DFT results

hybrid DFT (HSE06) predicts that CoMnO2 (P21/c) has a net magnetic moment of 0.00 μB/atom.

DFT (r2SCAN) gives RbRuO2 (I-42d) a net magnetic moment of 0.00 μB/atom.

DFT-PBE predicts that Zr2NbTl (Fm-3m) has a net magnetic moment of 0.00 μB/atom.

r2SCAN+rVV10 predicts that LiSrP (P63/mmc) has a net magnetic moment of 0.00 μB/atom.